Computed values

InAl₃P₂Sb₂ (space group C2), lattice fixed to that of InGa₃P₂Sb₂ by MACE-MPA-0 (machine-learned potential) (remark: without LO-TO splitting) => ω_max(Γ) 387 cm^-1
YSc₃As₃S (space group Amm2) by DFT (r2SCAN) => density 4.788 g/cm^3, mean NN distance 2.718 Å, unit-cell parameter a 3.886 Å, b 11.04 Å, cell parameter along the c axis 7.768 Å, mean Sc–neighbor distance (6 nearest neighbors) 2.734 Å
SrGeSeO6 (space group P312) by DFT (PBEsol) => ε(0) 10.4
ZnCo₂Ga (space group Fm3̄m) by SOGGA => lowest optical phonon frequency at Γ (imaginary shown as negative) 226.4 cm^-1